First-principles data

MnAg6Pt2 (Immm), spins ferromagnetic by vdW-DF2 => D(E) averaged from about 0.4 eV below to about 0.4 eV above EF 0.355 states/eV per atom, spin polarization around the Fermi energy -19.88 %, highest spin moment of any atom 3.873 μ_B
triclinic Zn4Si3GeO12 (P-1), at 2.5 GPa by GGA-PBEsol => theoretical band gap 3.28 eV